Calculated properties

With r²SCAN+rVV10, we obtain for the (010) surface of SrN (C2/m) (9.3 Å film) a work function of 2.1 eV.
With BEEF-vdW, we obtain for V3Mo4 (100) (I4/mmm, tetragonal) (film thickness 6.1 Å) a work function of 4.2 eV.